{"formula": "non-crystalline SiO2 with 4.1 surface OH groups per square nanometer", "case": "FC6H4NH2 adsorbed, 1.45 nm² slab cell, gas phase at 10 Pa", "xc": "transition-state theory on HSE06-D3(BJ)//r²SCAN+rVV10", "remark": "not checked against measurements; one patch of a glass that a learned potential made; the slab has a lower form", "log10 of the equilibrium fractional coverage of the molecular (non-dissociated) precursor state at 250 °C, ignoring its reactions": -3.2}
{"formula": "bare W(110)", "case": "SiH2I2 adsorbed on a full inhibitor layer of butanethiol (bound by BuSH → C4H9* + S* + ½ H2; 2.7 per nm²), less one molecule per cell,, 1.48 nm² cell, gas at 10 Pa", "xc": "transition-state theory on rev-vdW-DF2//r²SCAN+rVV10", "remark": "not checked against measurements; with estimated vibrations", "log10 of the equilibrium fractional coverage of the molecular (non-dissociated) precursor state at 400 °C, ignoring its reactions": 0.0}
{"formula": "bare TiN(100)", "case": "tetrakis(dimethylamido)hafnium adsorbed on a full inhibitor layer of 3-hexyne (bound by hexyne → C6H9* + ½ H2; 2.8 per nm²), 1.78 nm² cell, gas at 10 Pa", "xc": "transition-state theory on r²SCAN+rVV10", "remark": "not checked against measurements; its electronic state is in doubt; with estimated vibrations", "log10 of the equilibrium fractional coverage of the molecular (non-dissociated) precursor state at 250 °C, ignoring its reactions": -9.1}
{"formula": "amorphous Si3N4 with 4.3 NH2 and 4.3 NH per nm²", "case": "Mo(CO)6 adsorbed on a full inhibitor layer of CF3COOH (bound by CF3COOH + NH2* → C2O2F3* + NH3; 3.4 per nm²), 1.16 nm² cell, gas at 10 Pa", "xc": "transition-state theory on ωB97M-V//r²SCAN+rVV10", "remark": "not checked against measurements; one patch of a glass that a learned potential made; the slab has a lower form; with estimated vibrations", "log10 of the equilibrium fractional coverage of the molecular (non-dissociated) precursor state at 250 °C, ignoring its reactions": -6.7}
{"formula": "bare Ru(0001)", "case": "(1-ethyl-1,4-cyclohexadiene)(ethylbenzene)ruthenium adsorbed on a full inhibitor layer of butanal (bound by butanal → C4H7O* + ½ H2; 3.8 per nm²), 1.57 nm² cell, gas at 10 Pa", "xc": "transition-state theory on rev-vdW-DF2//r²SCAN+rVV10", "remark": "not checked against measurements; with estimated vibrations", "log10 of the equilibrium fractional coverage of the molecular (non-dissociated) precursor state at 250 °C, ignoring its reactions": -8.6}
{"formula": "clean Mo(110)", "case": "Mo(CO)6 adsorbed on a full inhibitor layer of trimethoxy(propyl)silane (bound by Si(nPr)(OMe)3 → SiC5H13O2* + CH2O* + ½ H2; 2.0 per nm²), 1.54 nm² slab cell, gas phase at 10 Pa", "xc": "transition-state theory on rev-vdW-DF2//r²SCAN+rVV10", "remark": "not checked against measurements; with estimated vibrations", "log10 of the equilibrium fractional coverage of the molecular (non-dissociated) precursor state at 250 °C, ignoring its reactions": -8.8}
{"formula": "hydroxylated monoclinic ZrO2(-111), with 4.5 bridging OH per nm²", "case": "H2O adsorbed on a full inhibitor layer of acetylacetone (enol) (bound by Hacac + OH* → C5H7O2* + H2O; 3.0 per nm²), 1.33 nm² cell, gas at 10 Pa", "xc": "transition-state theory on HSE06-D3(BJ)//r²SCAN+rVV10", "remark": "r2SCAN+rVV10 missed its lab check on layers' densities and losses", "log10 of the equilibrium fractional coverage of the molecular (non-dissociated) precursor state at 250 °C, ignoring its reactions": -5.8}
{"formula": "non-crystalline Al2O3 with 7.2 surface OH groups per square nanometer", "case": "H2 adsorbed on a full inhibitor layer of benzenethiol (bound by PhSH + OH* → C6H5S* + H2O; 2.7 per nm²), 1.11 nm² slab cell, gas phase at 10 Pa", "xc": "transition-state theory on r²SCAN+rVV10", "remark": "this method missed its lab check on layers' densities and losses; includes a surface proton's move; one patch of a glass that a learned potential made; the reference surface relaxed to a lower form; the slab has a lower form", "log10 of the equilibrium fractional coverage of the molecular (non-dissociated) precursor state at 250 °C, ignoring its reactions": -8.9}